Calculated properties

crystal  system  method  remark  TS Ru···O distance (bond cleavage) [Å]  magnitude of the imaginary vibrational wavenumber at the saddle point, slab kept rigid [cm-1]  net Bader charge on the adsorbate in the activated complex [e]  zero-point energy correction to the forward activation energy [eV]
elementary step RuO2* → RuO* + O* on I-covered Ru(0001) with 5.9 preadsorbed I atoms per nm²  lateral cell area: 1.02 nm²  rev-vdW-DF2  the barrier may be too high, as the path starts above the reactants' lowest state  2.24  70  -1.17  -0.03